DFT results

Task: estimate the r2SCAN meta-GGA result for Be₄FeTi [P6̄m2] (spin polarisation off).
Answer: calculated energy band gap 0.00 eV

Task: estimate the HSE06 hybrid DFT result for LaSiP₃ [P2₁/c].
Answer: calculated energy band gap 1.27 eV

Q: What does r2SCAN+U give for Cr₂ClF₅ [I4₁md]?
A: The calculated energy band gap is 2.91 eV.

Q: What does r2SCAN meta-GGA give for Cu3Ru7O20 [Cmmm]?
A: The calculated energy band gap is 0.00 eV.

Task: estimate the DD-r2SCANH with spin-orbit coupling result for ordered In₀.₅Al₀.₅N [I4̄2d].
Answer: calculated energy band gap 3.04 eV
Experimentally, In0.5Al0.5N (alloy, wurtzite, P63mc) has an optical gap of 2.56 eV (film, sputtered on sapphire, degenerate n-type 10^20-10^21 cm-3, Burstein-Moss shifted).

Q: What does DD-RSH-CAM with spin-orbit coupling give for NaRb₅Se₃ [Amm2]?
A: The calculated energy band gap is 3.68 eV.

Q: What does r2SCAN+rVV10 give for MgBa₂As₂O₆ [R3̄m]?
A: The calculated energy band gap is 3.71 eV.

Task: estimate the r2SCAN+rVV10 result for AgTl₃ICl₃ [R3m].
Answer: calculated energy band gap 2.17 eV

Task: estimate the HSE06 hybrid DFT result for TcReTe₄ [P1̄].
Answer: calculated energy band gap 0.62 eV

Q: What does r2SCAN+rVV10 give for ordered Bi₂Se₁.₅S₁.₅ [Pmn2₁]?
A: The calculated energy band gap is 1.41 eV.

Task: estimate the r2SCAN meta-GGA result for chromous fluoride [P1̄].
Answer: calculated energy band gap 2.59 eV

Task: estimate the r2SCAN meta-GGA result for Ni₂BaGe₂ [I4/mmm].
Answer: calculated energy band gap 0.00 eV